Co3FeMnNi3 (space group P4mm) | PBEsol | lattice constant a: 3.483 Å | lattice constant c: 6.959 Å | density: 9.119 g/cm³ | mean distance to the nearest neighbour: 2.446 Å | shortest distance from Ni to its first shell of neighbours: 2.451 Å | longest distance from Ni to its first shell of neighbours: 2.484 Å
BO4P (space group P3_121), at p = 15 GPa | PBEsol | lattice constant a: 4.262 Å | lattice constant c: 9.714 Å | density: 3.449 g/cm³ | mean distance to the nearest neighbour: 1.460 Å | shortest distance from B to another atom: 1.442 Å [expt.: BO4P (quartz type, P3121) at ambient pressure: a = 4.47, c = 9.926 Å (single crystal, rotating crystal and Weissenberg), density = 3.069 g/cm³ (X-ray density)]